| Formula | System | Method | Remark | Ionization potential [eV] |
|---|---|---|---|---|
| In4TeSeS2 | free-standing 2D crystal, -2% uniaxial strain in its plane, at right angles to a shortest lattice vector | GGA-PBEsol | doubtful | 5.88 |
| cadmium chloride (CdCl2) | free-standing 2D crystal | PBE0@PBE | - | 9.30 |
| WMoSe4 | sheet, +2% biaxial strain in its plane | HSE | - | 5.73 |
| TiSSe | sheet, on the lattice of ZrSSe | HSE | doubtful | 6.06 |
| Ti2S3Se | sheet | r²SCAN | - | 6.41 |
| LaYGeI2 | free-standing 2D crystal, -0.75% biaxial strain in its plane | r²SCAN | doubtful | 5.01 |
| Sn4S5Se3 | free-standing 2D crystal, -0.5% uniaxial strain in its plane, at right angles to a shortest lattice vector | HSEsol | doubtful | 6.64 |
| WTiMoS6 | free-standing 2D crystal | GGA-PBE | - | 6.12 |
| BiSbS3 | sheet | r2SCAN+D3(BJ) | - | 6.18 |
| Sn3S2Se4 | sheet, +0.8% biaxial strain in its plane | GGA-PBEsol | doubtful | 6.04 |
| Al2SeS | free-standing 2D crystal | WC | - | 6.07 |
| MgSnS2 | free-standing 2D crystal, +1% uniaxial strain along a shortest lattice vector | PBE+rVV10L | doubtful | 6.12 |
| GaSbSTe2 | free-standing 2D crystal | GGA-PBE | doubtful | 5.81 |
| GeSb2Se2Te2 | sheet | GGA-PBE | doubtful | 5.08 |
| PbAsSe | free-standing 2D crystal | revPBE | - | 5.64 |
| Ga4Te2SeS | sheet, -2% uniaxial strain along a shortest lattice vector | LDA | - | 5.38 |